{"compound": "α-cristobalite SiO2(101) with 4.9 single silanols per nm²", "system": "reaction Hf-O-H* + AlMe3 → Hf-O-AlMe2* + CH4 (next cycle's ligand exchange; following O-H* + HfCl4 → O-HfCl3* + HCl and then O-HfCl3* + H2O → O-HfCl2(OH)* + HCl and then O-HfCl2(OH)* + H2O → O-HfCl(OH)2* + HCl and then O-HfCl(OH)2* + H2O → O-Hf(OH)3* + HCl; the grafted Hf is bonded to one O and one OH of the surface), 1.63 nm² cell", "method": "transition-state theory on HSE06-D3(BJ)//r2SCAN+rVV10", "remark": "r2SCAN+rVV10 missed its lab check on barriers", "log10 of the rate constant in s⁻¹ from the adsorbed state at 100 °C": 5.1, "log10 of the rate constant in s⁻¹ from the adsorbed state at 200 °C": 6.7, "log10 of the rate constant in s⁻¹ from the adsorbed state at 300 °C": 7.8, "log10 of the rate constant in s⁻¹ from the adsorbed state at 400 °C": 8.6}